diamond cubic Si, As_{Si}-Nᵢ, charge +1, spin 1/2, about C1 symmetry, nucleus: Si with 4 Si at 2.33 to 2.36 Å, 3.72 Å from the atom with the most spin, the lower in isotropic coupling's size of 2 such by PBEsol on HSE06 geometries (remark: this charge is never the stable one) => Voronoi atomic spin population ρ 0.028 electrons